tetragonal TiW in #129 | DFT-PBEsol | elastic constant C13 136.4 GPa | elastic constant C33 238.1 GPa | elastic constant C44 58.27 GPa | Poisson's ratio (Hill average) 0.341 | longitudinal speed of sound in a polycrystal 4.768 km/s | transverse speed of sound in a polycrystal 2.340 km/s
rhombohedral CuSn2Sb in #160, lattice parameters set to AuSn2Sb values | DFT-PBEsol | density of states within about 0.2 eV of the Fermi level 0.585 states/eV per atom | mean Fermi velocity 7.104 10⁵ m/s | Drude plasma energy (mean over directions) 6.593 eV | Drude plasma energy (in the basal plane) 5.873 eV | Drude plasma energy (along c) 7.835 eV | resistivity times mean free path, ρλ (mean over directions) 10.32 10⁻¹⁶ Ω m²
rhombohedral KZn2BO3Cl2 in #155 | SevenNet-l3i5 (machine-learned potential) | volume 21.7 Å³ per atom
PtIn2 in Fm-3m, +0.75% uniaxial strain along [110] | DFT-r2SCAN (remark: without LO-TO splitting) | highest zone-center phonon 137 cm⁻¹
orthorhombic Ti2V2CN in #44 | DFT-PBEsol | formation energy -0.93 eV per atom
cubic CsK3AuCl3 in #221 | DFT-PBEsol | formation energy -1.47 eV per atom
tetragonal RuSn2 in #140, biaxial ε∥ = +1%, (110) plane | DFT-r2SCAN (remark: without LO-TO splitting) | highest zone-center phonon 221 cm⁻¹
Sc2InGaS6 in Pm | HSE06+D3 | mean distance from In to its 4 nearest neighbours 2.447 Å | mean distance from Ga to its 4 nearest neighbours 2.299 Å
rhombohedral Al4C3, [0001], [11-20] shear strain component = +3.6% | DFT-r2SCAN | mean distance to the nearest neighbour 1.958 Å | shortest distance from Al to its first shell of neighbours 1.915 Å | longest distance from Al to its first shell of neighbours 2.160 Å
tetragonal Pt2AuCu5 in #139 | DFT-PBEsol | density of states within about 0.2 eV of the Fermi level 0.373 states/eV per atom | shear modulus (Hill average) 62.26 GPa | Young's modulus (Hill average) 169.1 GPa | elastic constant C11 303.5 GPa | elastic constant C12 123.8 GPa | elastic constant C13 178.0 GPa
rhombohedral CuYTe2 in #160, lattice parameters set to CuInTe2 values | MVS | theoretical smallest direct gap 1.255 eV
cubic AuIn2 in #225, -1.6% axial strain in the [111] direction | DFT-HSE06 (remark: without LO-TO splitting) | highest zone-center phonon 122 cm⁻¹